When a Ge dangling bond (backed by two Si and one Ge) near the interface of SiO2 on relaxed Si0.75Ge0.25(001) (0.9 Å into the Si0.75Ge0.25 from interface 1, total charge 0, reaction: Ge• + H2O → Ge-OH + H) is calculated with HISS (remark: one path at one site in one model; the released atom ends up bonded, not free; an end point may not be fully relaxed; not checked against measurements), the energy of the reaction-path starting point relative to the neutral dangling bond and H$_2$O at infinite separation is 0.30 eV, the transition-state energy, E$_{TS}$, with the bare neutral dangling bond and H$_2$O in the gas phase as the energy zero is 1.27 eV and the energy of the reaction-path end point relative to the neutral dangling bond and H$_2$O at infinite separation is 0.43 eV.